Simulation summary

SrUCl6 (R-3); r2SCAN+U shifted to the HSE06 gap; zero-frequency electronic refractive index 1.72; ε_inf 2.94; real refractive index (589 nm) 1.74; static electronic birefringence 0.003; birefringence at 589 nm 0.004; ν_d 34
tetragonal BeNa2SiSe4 (I-4); r2SCAN shifted to the HSE06 gap; zero-frequency electronic refractive index 2.24; ε_inf 5.01; real refractive index (589 nm) 2.35; static electronic birefringence 0.063; birefringence at 589 nm 0.064; ν_d 16